BaBF₅ (Pmn2₁) by MGGAC -> me* 0.62 m0
Sc₄PSeS₂ (Cmmm) by DFT (PBEsol) -> volume per atom 18.1 Å^3/atom
intermetallic Ba₄Zn₃Al (Pmm2) by r2SCAN meta-GGA -> electronic DOS in a window of about ±0.2 eV centered on the Fermi energy 0.705 states/eV per atom
ScBN₂ (C2/m), [100] axis strained uniaxially by -2% by DFT (PBEsol) -> electronic DOS in a window of about ±0.2 eV centered on the Fermi energy 0.088 states/eV per atom, strain energy per atom 4.202 meV/atom, uniaxial stress σ (positive in tension) -7.589 GPa
PS₃F (Pc), biaxially strained by +2.4% in the (100) plane by rev-vdW-DF2 -> me* 1.28 m0
vanadium molybdenum platinum sulfide (VMo₂PtS₈) (P2/m), at the lattice parameters of VMo₂PtSe₈ by rev-vdW-DF2 -> electronic DOS in a window of about ±0.4 eV centered on the Fermi energy 0.551 states/eV per atom, spin polarisation of the electronic states near the Fermi level 32.33 %, maximum atom-resolved spin moment 1.126 μ_B
vanadium nickel silicide (VNi₆Si) (P4/mmm) by MACE-MPA-0 (machine-learned potential) -> E_form -0.33 eV/atom
C10H10Br2N2Pd (C2/m), -1% biaxial strain in the (100) plane by PBEsol+DMFT -> maximum PM-phase persistent d-shell moment 0.017 μ_B, highest instantaneous on-site magnetic moment of the d electrons 0.819 μ_B